Within rev-vdW-DF2, the band of the antisymmetric Si-O stretch of O bonded to two Si (mixed with the O-C stretch of CH3 bonded to O; one mode per cell) at the reacting site after the step O-H* + Si(nPr)(OMe)3 → O-Si(OMe)3* + C3H8 on amorphous SiO2 with 4.1 OH/nm² (A_cell = 1.5 nm²) (remark: one small patch, and a learned potential made the glass; the product may have lower forms) is found to have a mean length of the bonds involved in the stretch of 1.629 Å.